DFT results

At the r2SCAN+U level, Mo2O6Sn (space group P21/c, no. 14) shows a crystal density of 6.37 g/cm^3 and a ΔE vs. competing phases of 24 meV/atom.

At the r2SCAN+U level, Cr19NdO48 (space group P1, no. 1) shows a crystal density of 3.19 g/cm^3 and a ΔE vs. competing phases of 18 meV/atom.

At the r²SCAN level, AlAsCdGe3SeSi3 (space group R3m, no. 160) shows a crystal density of 4.33 g/cm^3 and a cohesive energy of 3.79 eV atom⁻¹.

According to r2SCAN+rVV10, BaF7Nb (space group P21/m, no. 11) has a crystal density of 4.74 g/cm^3, a ΔE vs. competing phases of 18 meV/atom and a cohesive energy of 5.47 eV atom⁻¹.

According to r²SCAN, Th3P4-type La3Se4 has a crystal density of 6.45 g/cm^3, a ΔE vs. competing phases of 18 meV/atom, a cohesive energy of 5.43 eV atom⁻¹ and a density of states at the Fermi energy of 0.97 per eV per atom.

According to r²SCAN, Al2H2N8Ti5 (space group P-3m1, no. 164) has a crystal density of 4.14 g/cm^3, a cohesive energy of 5.87 eV atom⁻¹ and a density of states at the Fermi energy of 0.29 per eV per atom.

At the r2SCAN+U level, CoNiO3 (space group R-3, no. 148) shows a crystal density of 6.21 g/cm^3, a ΔE vs. competing phases of 63 meV/atom and a density of states at the Fermi energy of 0.31 per eV per atom.

According to r²SCAN, Ir2OsTi (space group P4/mmm, no. 123) has a crystal density of 18.07 g/cm^3, a ΔE vs. competing phases of 90 meV/atom, a cohesive energy of 7.33 eV atom⁻¹ and a density of states at the Fermi energy of 0.85 per eV per atom.